Computed values

[HSE06+D3(BJ)] HfZrTiSe5S (space group No. 8) (remark: doubtful: the cell and its end members may not have kept one structure): mixing energy relative to HfZrTiS6 and HfZrTiSe6 in the Cm structure = 6.425 meV atom⁻¹